Simulation summary

Crystal  Space group  Method  Remark  Mixing enthalpy with respect to F$\bar{4}$3m ScRhZn$_{4}$ and F$\bar{4}$3m ScRhCd$_{4}$ [meV/atom]
Cd2 Rh1 Sc1 Zn2  No. 44  HSE06  doubtful: the cell and its end members may not have kept one structure  43.83
Cd3 Rh1 Sc1 Zn1  No. 160  r2SCAN  doubtful: the cell and its end members may not have kept one structure  35.50
Cd1 Rh1 Sc1 Zn3  No. 160  mBEEF  doubtful: the cell and its end members may not have kept one structure  34.86